PBE run on intermetallic Gd₂RhAl₃ in P6₃/mmc, No. 194 finished: total magnetic moment per atom = 2.43 μ_B/atom
r²SCAN run on K₃NbS₄ (potassium niobium sulfide) in I4̄3m, No. 217 finished: average volume per atom = 29.2 Å^3/atom
r²SCAN run on intermetallic LaNiSn in Pnma, No. 62 finished: mass per unit volume = 7.81 g cm⁻³, E_coh = 4.60 eV atom⁻¹, DOS(E_F) = 0.68 per eV per atom
r2SCAN+D4 run on SCl₃AsF₆ in P6₃, No. 173 finished: formation enthalpy = -1.57 eV atom⁻¹
HSE06 run on Ba₂BiInS₅ (barium bismuth indium sulfide) in Cmc2₁, No. 36 finished: theoretical smallest valence-to-conduction band separation at the same k-point = 2.77 eV
r²SCAN run on BaSb₂ (barium antimonide) in P2₁/m, No. 11 finished: total magnetic moment per atom = 0.00 μ_B/atom
r²SCAN run on BaThI₆ (barium thorium iodide) in R3, No. 146 finished: formation enthalpy = -1.64 eV atom⁻¹
HSE06 with spin-orbit coupling run on Zn₃As₂ (zinc arsenide) in Pn3̄m, No. 224 finished: HSE06 energy gap without minus with spin-orbit interaction = 0.00 eV
r2SCAN+U run on NiFe₃F₈ (nickel iron fluoride) in P3̄m1, No. 164 finished: mass per unit volume = 4.45 g cm⁻³, E_compound − E_competing phases = 80 meV per atom
PBEsol+DMFT at 600 K, paramagnetic run on La₃MnN₅ (lanthanum manganese nitride) in I4/mcm, No. 140, double counting: following, kelvin: 600 finished: energy gap from paramagnetic DMFT = 0.0 eV, mass enhancement m*/m from DFT+DMFT = 1.5, DMFT Sommerfeld coefficient C_el/T per formula unit = 24.4 mJ/(mol K²), maximum persistent local moment μ_loc (one Cartesian component, paramagnetic DMFT) = 0.7 Bohr magnetons, largest instantaneous local magnetic moment along one axis from DMFT = 1.90 Bohr magnetons
r²SCAN run on AlScB₂O₆ in C2/c, No. 15 finished: G = 159.1 GPa, Young's modulus = 389 GPa
r²SCAN run on AlYTeO₆ in P312, No. 149 finished: total magnetic moment per atom = 0.00 μ_B/atom